Computed values

Substitutional Os on the Ti site in rutile TiO2 (charge 0, spin 1, about D2h symmetry, nucleus: Ti with 6 O at 1.92 to 1.97 Å, 3.59 Å from the atom with the most spin, mean of 4 alike) was studied in DD-PBE0 on HSE06 geometries, where its integrated spin magnetization in the atom's Voronoi volume equals 0.005 electrons.
Within CCSD(T)//ωB97X-D3(BJ), the gas-phase dissociative ionization e⁻ + SeMe(OSiMe3) → Se(OSiMe3) + CH3⁺ + 2 e⁻ (remark: not checked against measurements) is found to have a thermodynamic energy threshold E_thr at 0 K of 12.38 eV.
Within RPBE//rev-vdW-DF2, OOH adsorbed on Ru(0001) precovered with 1.9 (EtCp) per nm² (1.59 nm² cell) (remark: the same calculation in rev-vdW-DF2 missed its lab check on clean surfaces; an adsorbed state may be short-lived; a bond is so stretched that an adsorbate may be little more than its pieces; includes a transfer of charge that depends on the cell, and is probably overstated; the clean surface's cell may differ in width) is found to have a shift in adsorption energy vs. the clean surface (positive if weaker) of 0.33 eV.
Within TASK, a Ge dangling bond (backed by two Si and one Ge) with N in place of the Ge near the interface of SiO2 on relaxed Si0.5Ge0.5(001) (within Si0.5Ge0.5, 0.9 Å from interface no. 1) (remark: one site in one model; shallow levels aren't counted) is found to have a stable charge state q at EF = EV (Si0.5Ge0.5) of 0.00 e and an equilibrium charge state with EF at the conduction band edge of Si0.5Ge0.5 of -2 e.